Simulation summary

With r2SCAN shifted to the HSE06 gap, we obtain for beta-Gd₂B₄O₉ an absorption threshold for vertical transitions at α = 1 μm⁻¹ of 7.33 eV, a calculated optical absorption onset relative to Eg of 0.12 eV, an absorption threshold for vertical transitions at α = 10 μm⁻¹ of 7.89 eV, an α_dir(589 nm) of 0.00 per μm and a maximum theoretical PV efficiency for a 0.5-micrometer-thick absorber (direct absorption only) of 0.0 %. Calculations on BaCoTeO₆ [C2, no. 5] with r2SCAN+U shifted to the HSE06 gap yield an absorption threshold for vertical transitions at α = 1 μm⁻¹ of 3.16 eV, a calculated optical absorption onset relative to Eg of 0.02 eV, an absorption threshold for vertical transitions at α = 10 μm⁻¹ of 3.49 eV, an α_dir(589 nm) of 0.00 per μm and a maximum theoretical PV efficiency for a 0.5-micrometer-thick absorber (direct absorption only) of 3.0 %. With r2SCAN shifted to the HSE06 gap, we obtain for magnesium sulfide [P4₂/mnm, no. 136] an absorption threshold for vertical transitions at α = 1 μm⁻¹ of 4.59 eV, a calculated optical absorption onset relative to Eg of 0.10 eV, an absorption threshold for vertical transitions at α = 10 μm⁻¹ of 5.67 eV, an α_dir(589 nm) of 0.00 per μm and a maximum theoretical PV efficiency for a 0.5-micrometer-thick absorber (direct absorption only) of 0.0 %. Calculations on Ruddlesden–Popper Sr₃Ti₂O₇ with r2SCAN shifted to the HSE06 gap yield an absorption threshold for vertical transitions at α = 1 μm⁻¹ of 3.80 eV, a calculated optical absorption onset relative to Eg of 0.36 eV, an absorption threshold for vertical transitions at α = 10 μm⁻¹ of 4.43 eV, an α_dir(589 nm) of 0.00 per μm and a maximum theoretical PV efficiency for a 0.5-micrometer-thick absorber (direct absorption only) of 0.2 %.